{"compound": "La2Pd8B", "space_group": "#38", "system": "interstitial H (H(i))", "method": "r²SCAN", "binding energy of a single interstitial H atom [eV]": 0.07, "volume occupied by a single inserted H atom [Å³]": 3.4, "net cell magnetic moment change ΔM for one added H atom [μ_B]": 0.00}
{"compound": "GaN:Hg", "method": "VASP (PBE)", "defect level above the VBM [eV]": 0.5736, "hole capture barrier height [eV]": 0.457, "radiative electron-capture coefficient Cn [10⁻¹³ cm³/s]": 1.23}
{"compound": "Th3P4-type Ti3N4", "method": "r²SCAN", "atomic volume [Å³/atom]": 9}
{"compound": "Si: silicon with 3 B, 1 N and 1 H added, and 3 Si removed, in charge state −2, structure 12bf53", "method": "r²SCAN", "E − E_initial [eV]": -2.01}